Calculations on a surface Cu atom (bonded to 9 Cu, and to S of the adsorbate; 0.1 Å above the adsorbate-free surface's top heavy atom; one of 3 alike) beside intact adsorbed SH on bare Cu(111) slab (coverage 1.14 per nm²) with RPBE ΔSCF on r²SCAN+rVV10 geometries yield a Cu 2p3/2 binding energy (referenced to the Fermi level, calibrated to one measured line) of 932.76 eV and a XPS chemical shift of Cu 2p3/2 from the substrate component of -0.05 eV.